HSE06 ΔSCF on r2SCAN+rVV10 geometries run on dried a-SiO2 slab with a free OH coverage of 1.4 nm⁻² and strained Si exposed at the surface, C atom (bonded to H and 2 N; C-N 1.33 Å) of intact adsorbed 1,2,4-triazole, surface coverage 0.69 nm⁻² (remark: not checked against measurements; one small patch, and a learned potential made the glass; the surface is metastable, as it has a lower form; less sure, as electrons probably drifted into a level that the hole pulls down) finished: core-level C 1s binding-energy shift (relative to C bonded to H and 2 N in gaseous triazole, 1.32 and 1.34 Å from its heavy neighbours) = 1.63 eV
r2SCAN on HSE06 geometries run on 4H-SiC, iron dopant on a silicon site, 4H polytype, charge -2, spin 2, on the hexagonal site of Si, about Cs symmetry, nucleus: C with 3 Si at 1.82 Å and 1 Fe at 2.04 Å, 2.04 Å from the atom with the most spin, mean of 2 alike (remark: sensitive to the k-mesh; in a test radical the isotropic part was over 25% off the all-electron value) finished: isotropic ¹³C hyperfine coupling a = -0.75 MHz, axial ¹³C hyperfine coupling b (A∥ = a + 2b) = 1.89 MHz
r2SCAN-D4//ωB97X-D3(BJ) run on ion-pair production in the gas phase (e + BH2I → BH2⁺ + I⁻ + e) (remark: not checked against measurements) finished: thermochemical threshold energy at 0 K = 9.18 eV
r2SCAN run on a-In-Zn-O (cation ratio In:Zn = 1:3), O atom (bonded to 1 In and 2 Zn; to 3 In and 2 Zn without the defect; 2.75 Å from the defect) at an O vacancy holding two H (charge +2; as one H on metal and a hydroxyl; the missing O was bonded to 1 In and 3 Zn; nearest metals Zn at 2.0 Å, Zn at 2.3 Å, Zn at 2.4 Å, In at 2.4 Å and Zn at 3.2 Å) (remark: not checked against measurements; a learned potential made the glass; without the cell's charged background, about 0.2 eV higher per unit of positive charge; with the core hole its sign may differ) finished: initial-state O 1s binding-energy shift (relative to its element's mean in the defect-free film) = 0.45 eV, initial-state O 1s binding-energy shift (relative to the same atom without the defect) = 0.30 eV
LAK on r2SCAN geometries run on amorphous In-Ga-Zn oxide (In:Ga:Zn = 1:1:4), Zn atom (bonded to 4 O; 3.02 Å from the defect) at interstitial H (charge -1; as H on metal; nearest metals Ga at 1.5 Å, Ga at 2.3 Å, Zn at 2.5 Å, Zn at 3.0 Å and Ga at 3.1 Å) (remark: such values missed their lab check; a learned potential made the glass; usually not the lowest form at this charge) finished: quadrupole coupling C_Q of ⁶⁷Zn = 24.3 MHz
HSE06 on r2SCAN geometries run on GaN:O (P63mc, [O] = 1.2×10²¹ cm⁻³, 2.78% of N sites), periodic dopants in charge state q = 0, undoped lattice parameters from r2SCAN, w/o SOC (remark: this method missed its lab check) finished: calculated change in the band gap on doping (between the host-like band edges) = -0.239 eV
scalar-relativistic r2SCAN run on two-atom system of uncharged Cu and La in free space, lowest-lying state found, rV(r)/(Z_1Z_2) in atomic units (remark: not checked against measurements; r2SCAN's free La atom has a configuration that isn't the lowest in CCSD(T)) finished: screening function (1.6 Å apart) = 0.000534, screening function (1.8 Å apart) = 0.000139, screening function (2 Å apart) = -5.45e-05, screening function (2.2 Å apart) = -0.000155
r2SCAN+rVV10//rev-vdW-DF2 run on Mo(111) with adsorbed AlBr3 (remark: the same calculation in rev-vdW-DF2 missed its lab check; some starts fell apart, so it may be short-lived) finished: adsorption energy (negative if bound) = -4.63 eV, formation energy (against Al(s), HBr(g) and H2(g)) = -7.75 eV